amorphous multicomponent oxide with In, Ga and Zn cations in a mole ratio of 3:2:1, O atom (bonded to 1 In and 2 Ga; 3.97 Å from the defect) at interstitial H (charge +1; as a hydroxyl; nearest metals Ga at 2.5 Å, In at 2.7 Å, Zn at 2.8 Å, Ga at 3.1 Å and In at 3.1 Å) | r2SCAN meta-GGA (remark: such values missed their lab check; a learned potential made the glass; includes a lasting rearrangement of the glass) | ¹⁷O C_Q: 4.80 MHz | EFG asymmetry parameter η: 0.19
van der Waals stack of 5 WSe2 sheets in the order AbA, BcB, AbA, CaC, AbA, stacking order: bottom → top, anions: uppercase | rev-vdW-DF2 (remark: not checked against measurements; sensitive to the choice of valence shells) | layer-layer binding energy per vdW interface: 22.47 meV/Å²
Ge(111) surface with each top-layer Ge bonded to one Cl, after 14.4 O/nm² are adsorbed, 1.25 nm² supercell | r²SCAN+rVV10 (remark: a rebuilt layer, which a real surface needn't reach; this method missed its lab check on level shifts) | energy of the highest occupied electronic state in the slab's upper half, with the vacuum level at zero: -6.37 eV | lowest empty level of the top half of the slab, measured from vacuum: -4.94 eV
HCHO(ads) → HCO(ads) + H(ads) on Mo(110) at a N(CH3)2 precoverage of 4.5 nm⁻², supercell area of 1.12 nm² | rev-vdW-DF2 (remark: not checked against measurements; the layer rearranges into a higher form than its reference, and a lower one may exist) | ΔE of reaction with adsorbates at infinite separation: -0.53 eV
vacancy on the P site near the interface of Al2O3 and In-terminated InP (001), 4.9 Å into the InP from interface 2, the lower cation-terminated (001) face of InP against Al2O3, at a site bonded to 4 In | TASK (remark: one site in one model; a metastable level in HSE06; the same calculation in HSE06 missed its lab check) | +3/+2 CTL relative to the InP VBM: 0.11 eV | +1/0 CTL relative to the InP VBM: 0.88 eV | 0/-1 CTL relative to the InP VBM: 0.63 eV
reaction 13 Al(CH3CH(CH2)CH3)3(g) + 2 IrF6(g) → Ir2Al9(s) + 4 AlF3(g) + 39 CH3C(CH2)CH3(g) + 39/2 H2(g) | CCSD(T) with measured sublimation enthalpies and rev-vdW-DF2's formation energy of the solid | heat of reaction at 298 K (ΔH): -12.64 eV
monoclinic HfO2 in P21/c, Ti on Hf's site next to interstitial O, charge -1, spin 1/2, about C1 symmetry, nucleus: O with 2 O at 2.03 to 2.30 Å and 3 Hf at 2.12 to 2.32 Å, part of the defect and with the most spin | r²SCAN on HSE06 geometries (remark: this charge is never the stable one) | ¹⁷O quadrupole coupling constant: -8.03 MHz | Voronoi spin population of the atom: 0.564 electrons
non-crystalline In-Zn oxide of metal composition In:Zn = 2:1, 48 In atoms, defect-free, melt-quenched sample 4 | LAK on r²SCAN geometries (remark: such values missed their lab check, which had only other elements; a learned potential made the glass) | mean absolute C_Q(¹¹⁵In) (all sites): 200 MHz | mean abs(C_Q) of ¹¹⁵In (25 sites, In–O CN = 5): 221 MHz | mean abs(C_Q) of ¹¹⁵In (20 sites, In–O CN = 6): 172 MHz